According to ωB97X-D3(BJ), gaseous OtBu (name: tert-butoxyl radical) has a least positive Hirshfeld charge on one CH3 group of 0.02 e, a most positive Hirshfeld charge on one CH3 group of 0.05 e, a Hirshfeld charge on the C atom that bears no H of 0.04 e, a Hirshfeld charge on the O atom of -0.14 e, a lowest Hirshfeld spin population on one CH3 group of 0.02 and a highest Hirshfeld spin population on one CH3 group of 0.09. According to ωB97X-D3(BJ), gaseous Hacac⁺ (doublet, cation of: acetylacetone (enol)) has a least positive Hirshfeld charge on one CH3 group of 0.19 e, a most positive Hirshfeld charge on one CH3 group of 0.22 e, a least positive Hirshfeld charge on one C atom that bears no H of 0.19 e, a most positive Hirshfeld charge on one C atom that bears no H of 0.22 e, a Hirshfeld charge on the OH group of 0.13 e and a Hirshfeld charge on the CH group of 0.18 e. At the ωB97X-D3(BJ) level, gaseous Et2O⁺ (doublet, cation of: diethyl ether) shows a least positive Hirshfeld charge on one CH3 group of 0.14 e, a most positive Hirshfeld charge on one CH3 group of 0.15 e, a least positive Hirshfeld charge on one CH2 group of 0.28 e, a most positive Hirshfeld charge on one CH2 group of 0.32 e, a Hirshfeld charge on the O atom of 0.11 e and a lowest Hirshfeld spin population on one CH3 group of 0.01. According to ωB97X-D3(BJ), gaseous NHtBu⁻ (singlet, anion of: tert-butylaminyl radical) has a least positive Hirshfeld charge on one CH3 group of -0.12 e, a most positive Hirshfeld charge on one CH3 group of -0.09 e, a Hirshfeld charge on the C atom that bears no H of -0.08 e and a Hirshfeld charge on the NH group of -0.58 e. According to ωB97X-D3(BJ), gaseous triaz⁺ (singlet, cation of: the neutral radical of the 1,3-diisopropyltriazenido ligand) has a least positive Hirshfeld charge on one CH3 group of 0.10 e, a most positive Hirshfeld charge on one CH3 group of 0.12 e, a Hirshfeld charge on each CH group of 0.14 e, a least positive Hirshfeld charge on one N atom of 0.03 e and a most positive Hirshfeld charge on one N atom of 0.23 e. According to ωB97X-D3(BJ), gaseous AcOEt⁺ (doublet, cation of: ethyl acetate) has a least positive Hirshfeld charge on one CH3 group of 0.13 e, a most positive Hirshfeld charge on one CH3 group of 0.28 e, a Hirshfeld charge on the CH2 group of 0.24 e, a least positive Hirshfeld charge on one O atom of -0.03 e, a most positive Hirshfeld charge on one O atom of 0.08 e and a Hirshfeld charge on the C atom that bears no H of 0.30 e. According to ωB97X-D3(BJ), gaseous HNEtMe⁺ (doublet, cation of: ethylmethylamine) has a least positive Hirshfeld charge on one CH3 group of 0.13 e, a most positive Hirshfeld charge on one CH3 group of 0.33 e, a Hirshfeld charge on the CH2 group of 0.23 e, a Hirshfeld charge on the NH group of 0.31 e, a lowest Hirshfeld spin population on one CH3 group of 0.01 and a highest Hirshfeld spin population on one CH3 group of 0.14. At the ωB97X-D3(BJ) level, gaseous StBu (name: tert-butanethiyl radical) shows a least positive Hirshfeld charge on one CH3 group of 0.01 e, a most positive Hirshfeld charge on one CH3 group of 0.03 e, a Hirshfeld charge on the C atom that bears no H of -0.02 e, a Hirshfeld charge on the S atom of -0.04 e, a lowest Hirshfeld spin population on one CH3 group of 0.01 and a highest Hirshfeld spin population on one CH3 group of 0.05. According to ωB97X-D3(BJ), gaseous thd⁻ (singlet, anion of: the neutral radical of the 2,2,6,6-tetramethyl-3,5-heptanedionato ligand) has a least positive Hirshfeld charge on one CH3 group of -0.04 e, a most positive Hirshfeld charge on one CH3 group of -0.02 e, a least positive Hirshfeld charge on one C atom that bears no H of -0.08 e, a most positive Hirshfeld charge on one C atom that bears no H of 0.07 e, a least positive Hirshfeld charge on one O atom of -0.34 e and a most positive Hirshfeld charge on one O atom of -0.32 e. According to ωB97X-D3(BJ), gaseous Me-amd⁻ (singlet, anion of: the neutral radical of the N,N'-dimethylacetamidinato ligand) has a least positive Hirshfeld charge on one CH3 group of -0.09 e, a most positive Hirshfeld charge on one CH3 group of -0.07 e, a Hirshfeld charge on each N atom of -0.36 e and a Hirshfeld charge on the C atom that bears no H of 0.01 e. At the ωB97X-D3(BJ) level, gaseous Hdmap⁺ (doublet, cation of: 1-dimethylamino-2-propanol) shows a least positive Hirshfeld charge on one CH3 group of 0.09 e, a most positive Hirshfeld charge on one CH3 group of 0.28 e, a Hirshfeld charge on the CH group of 0.10 e, a Hirshfeld charge on the OH group of -0.02 e, a Hirshfeld charge on the CH2 group of 0.18 e and a Hirshfeld charge on the N atom of 0.10 e. At the ωB97X-D3(BJ) level, gaseous tBuI⁺ (doublet, cation of: tert-butyl iodide) shows a least positive Hirshfeld charge on one CH3 group of 0.12 e, a most positive Hirshfeld charge on one CH3 group of 0.13 e, a Hirshfeld charge on the C atom that bears no H of 0.07 e, a Hirshfeld charge on the I atom of 0.55 e, a lowest Hirshfeld spin population on one CH3 group of 0.00 and a highest Hirshfeld spin population on one CH3 group of 0.03.